{"compound": "NiPtSi2", "space_group": "Pmn21, orthorhombic", "system": "(100) facet, 7.0 Å thick layer", "method": "WC", "N(E) within ~0.2 eV of EF [states/eV per atom]": 0.406}
{"compound": "TiNbSi4", "space_group": "F222", "system": "(110) surface, 4.1 Å film", "method": "PBEsol", "remark": "doubtful", "N(E) within ~0.2 eV of EF [states/eV per atom]": 0.763}
{"compound": "PdNiBiSb", "space_group": "P3m1", "method": "PBE", "N(E) within ~0.2 eV of EF [states/eV per atom]": 0.592, "average Fermi velocity [10⁵ m/s]": 6.191}
{"compound": "calcium monosilicide", "system": "(001)-cut slab, thickness: approx. 8 Å", "method": "r2SCAN+D3(BJ)", "N(E) within ~0.2 eV of EF [states/eV per atom]": 0.438}
{"compound": "Si2CGe", "space_group": "P3m1", "method": "LDA", "N(E) within ~0.2 eV of EF [states/eV per atom]": 0.263}
{"compound": "AlNb4TiC2", "space_group": "P-6m2, hexagonal", "system": "(11-20) facet, 4.6 Å thick layer", "method": "PBEsol", "N(E) within ~0.2 eV of EF [states/eV per atom]": 0.844}
{"compound": "ordered TaAs0.5P0.5", "space_group": "Imm2, orthorhombic", "system": "(010) facet, 6.8 Å thick layer", "method": "PBE", "N(E) within ~0.2 eV of EF [states/eV per atom]": 0.539}
{"compound": "tin antimonide", "system": "(100)-cut slab, thickness ≈ 9 Å, Al substituted for the outermost Sn", "method": "PBE", "N(E) within ~0.2 eV of EF [states/eV per atom]": 0.559}
{"compound": "Pb3Si5", "space_group": "R3m", "method": "LDA", "N(E) within ~0.2 eV of EF [states/eV per atom]": 0.090}
{"compound": "NbTa2C3", "space_group": "Immm, orthorhombic", "system": "(001) facet, 18.9 Å thick layer", "method": "PBEsol", "N(E) within ~0.2 eV of EF [states/eV per atom]": 0.378}
{"compound": "CuSnO2", "space_group": "P4mm, tetragonal", "system": "nanosheet, 1 layer thick", "method": "LDA", "remark": "doubtful", "N(E) within ~0.2 eV of EF [states/eV per atom]": 0.237}
{"compound": "TiHfN", "space_group": "Pmn21, orthorhombic", "system": "(100) facet, 4.7 Å thick layer", "method": "PBEsol", "N(E) within ~0.2 eV of EF [states/eV per atom]": 0.996}